Calculations on silicon dioxide (P3₁21, No. 152) (α-quartz structure, in uniaxial strain normal to (10-10), lateral lattice held) with PBEsol yield a true stress at 30% tensile strain of 44.4 GPa, a true stress at 33% tensile strain of 47.5 GPa, a true stress at 36% tensile strain of 49.8 GPa and a true stress at 36.8% tensile strain of 49.9 GPa.

With r2SCAN, we obtain for amorphous Ta₃₆Si₁₄N₅₀ with one added Ru atom (relaxed from the largest voids, mean over sites) (remark: not checked against measurements; a learned potential made the glass; the glass settled further at some sites) a solution energy with bulk ruthenium as the reference state of 0.47 eV.

With HSE06 ΔSCF on r2SCAN+rVV10 geometries, we obtain for a surface Hf atom (bonded to 6 O, and to O of the adsorbate; 3.2 Å below the adsorbate-free surface's top heavy atom) beside intact adsorbed tBuCOOH on amorphous HfO₂ with 6.7 OH groups/nm² (coverage 0.84 per nm²) (remark: its lab check passed, but had no case like this; one small patch, and a learned potential made the glass; at best metastable, as a reacted form is lower; less sure for a transition metal in a compound) a XPS chemical shift of Hf 4f7/2 from the substrate component of 0.36 eV.

Calculations on Hg_Zr in monoclinic zirconium dioxide (P2₁/c, No. 14) (net spin 0 μB at charge 0 and 1 μB at charge -1, in a metastable form at charge 0) with HISS (remark: a lower electronic state was found; one charge is never the lowest (negative U); the host also self-traps holes; such values missed their lab check) yield a vertical photoionization energy for hole emission from charge state 0 of 2.72 eV.